| formula | space group | system | theory | result |
|---|---|---|---|---|
| PdGe32Si31 | P-43m, no. 215 | - | r2SCAN | modulus of rigidity 43 GPa; modulus of elasticity in tension 110 GPa |
| Zn9Au2Sr(210) | I4_1/amd, no. 141 | - | r2SCAN | γ_surf 0.95 J m⁻² |
| Mo3Ta2(110) | I4/mmm, no. 139 | - | r2SCAN | work function 4.61 eV |
| ZrMoO4 | I41/amd | (101) surface | r2SCAN+rVV10 | γ_surf 1.57 J m⁻² |
| ZnBa2N2 | I4/mmm, no. 139 | - | r2SCAN+rVV10 | total magnetic moment per atom 0.00 μB per atom |
| Cr2MnLi3O6 | P-1, no. 2 | - | r2SCAN | heat of formation -2.34 eV/atom |
| ZnNaGe | P2_1/c, no. 14 | - | r2SCAN | density ρ 4.36 g/cc; formation energy with respect to competing phases 22 meV/atom; cohesive energy Ec 2.29 eV/atom; DOS at EF 0.12 per eV per atom |
| ordered Sb2Te1.5Se1.5 | Pmc2_1, no. 26 | - | DD-r2SCANH with spin-orbit coupling | Eg^dir − Eg (DD-r2SCANH) 0.06 eV |